Computed values

formula, symmetry, case, functional, remark, isotropic component of the germanium-73 hyperfine tensor [MHz], ⁷³Ge anisotropic hf coupling A_aniso (A∥ = A_iso + 2A_aniso) [MHz]
beta-gallium oxide, -, "(Vac_Ga + Ge_Ga) complex, charge 0, spin 1, on the Ga site with 4 O at a mean 1.84 Å and the Ga site with 4 O at a mean 1.84 Å, about C2h symmetry, nucleus: Ge with 6 O at 1.90 to 1.93 Å, part of the defect, 3.72 Å from the atom with the most spin", HSE06, the isotropic part lacks core polarization, 0.28, -0.06
quartz (silica), No. 154, "(Hᵢ + Ge_Si) complex, charge 0, spin 1/2, about C1 symmetry, nucleus: Ge with 3 O at 1.74 to 1.80 Å, part of the defect and with the most spin", HSE06, this charge is never the stable one; the isotropic part lacks core polarization, -728, -21.6
zinc-blende Si₀.₅Ge₀.₅, -, "(Vac_Si + B_Si) complex, an ordered alloy, charge 0, spin 1/2, about Cs symmetry, nucleus: Ge with 3 Si at 2.41 to 2.46 Å, 3.7 Å from the atom with the most spin, mean of 2 alike", r2SCAN on HSE06 geometries, "rough, as it's sensitive to the k-mesh; the isotropic part lacks core polarization", -37.6, -2.86
diamond-cubic germanium, -, "(Vac_Ge + Vac_Ge) complex, at the measured lattice, charge -3, spin 1/2, about C1 symmetry, nucleus: Ge with 3 Ge at 2.48 to 2.50 Å, 3.34 Å from the atom with the most spin", r2SCAN on HSE06 geometries, "probably depends on the cell's size; sensitive to the k-mesh; rough, as it's sensitive to the k-mesh; the isotropic part lacks core polarization", -30.8, -1.47
tetragonal germanium dioxide, -, "point defect N_O, charge +2, spin 1/2, about C1 symmetry, nucleus: Ge with 6 O at 1.81 to 1.98 Å, 2.72 Å from the atom with the most spin", HSE06, this charge is never the stable one; the isotropic part lacks core polarization, -11.8, -1.01
bixbyite indium oxide, -, "(N_O + Ge_In) complex, charge +1, spin 1/2, on the In site with 6 O at a mean 2.18 Å, about C1 symmetry, nucleus: Ge with 5 O at 1.93 to 1.99 Å and 1 N at 1.96 Å, part of the defect, 1.96 Å from the atom with the most spin", HSE06, this charge is never the stable one; the isotropic part lacks core polarization, 19.4, 0.37
β-silicon nitride, -, "point defect Ge_Si, charge -1, spin 1/2, about Cs symmetry, nucleus: Ge with 4 N at 1.88 to 1.92 Å, part of the defect and with the most spin", PBEsol on HSE06 geometries, this charge is never the stable one; the isotropic part lacks core polarization, -605, -7.12
alpha-gallium nitride, -, "(Vac_Ga + Ge_Ga) complex, charge 0, spin 1, about C1 symmetry, nucleus: Ge with 4 N at 1.79 to 1.91 Å, part of the defect, 5.12 Å from the atom with the most spin", PBEsol on HSE06 geometries, the isotropic part lacks core polarization, 0.13, -0.02
monoclinic zirconia, No. 14, "point defect Ge_Zr, charge +1, spin 1/2, about C1 symmetry, nucleus: Ge with 6 O at 1.85 to 2.18 Å, part of the defect, 2.88 Å from the atom with the most spin", PBEsol on HSE06 geometries, the isotropic part lacks core polarization, 0.77, -0.09
alpha-Al2O3, R-3c, "Ge on Al's site next to interstitial H, charge +1, spin 1/2, about C1 symmetry, nucleus: Ge with 5 O at 1.82 to 2.14 Å, part of the defect and with the most spin", r2SCAN on HSE06 geometries, this charge is never the stable one; the isotropic part lacks core polarization, -1376, -7.91
diamond cubic Si, Fd-3m, "Ge on Si's site next to a vacancy of Si, charge +1, spin 1/2, about Cs symmetry, nucleus: Ge with 3 Si at 2.40 to 2.44 Å, part of the defect, 3.78 Å from the atom with the most spin", DD-PBE0 on HSE06 geometries, sensitive to the k-mesh; the isotropic part lacks core polarization, -29.4, -2.43